triclinic ZrFeF6 (P-1)
functional: r2SCAN+U
crystallographic density D_x: 3.49 g cm⁻³
energy relative to competing phases: 20 meV atom⁻¹

Ca2MnTeO6 (Fm-3m)
functional: r2SCAN+U
crystallographic density D_x: 4.76 g cm⁻³
energy relative to competing phases: 127 meV atom⁻¹

rhombohedral CrNa4Se2Br3 (R-3m)
functional: r2SCAN+rVV10
remark: the magnetic order is undecided
largest atomic magnetic moment: 3.07 μB
μ_0M: 0.15 T
energy gain of the FM state over the most stable alternative spin configuration: 0.0 meV per magnetic atom

cubic ScKRb2F6
functional: HSE06 hybrid DFT
calculated E_gap: 8.67 eV

tetragonal VNi2O4F (I41/amd)
functional: r2SCAN+U
calculated E_g (direct): 2.71 eV

NiAs-type VS (P63/mmc), without spin polarization
functional: r2SCAN meta-GGA
ΔH_f: -1.01 eV/atom
measured: VS (B8, P63/mmc): formation enthalpy = -188 kJ/mol (298 K)

tetragonal AgRbH2 (I-42d)
functional: r2SCAN meta-GGA
crystallographic density D_x: 4.64 g cm⁻³
energy relative to competing phases: 15 meV atom⁻¹
energy of cohesion: 2.19 eV/atom

hexagonal Al2Sc (P63/mmc)
functional: DFT (PBE)
ΔH_f: -0.48 eV/atom
measured: Al2Sc (Fd-3m): formation enthalpy = -141.6 kJ/mol, or -0.4892 eV/atom (reaction calorimetry)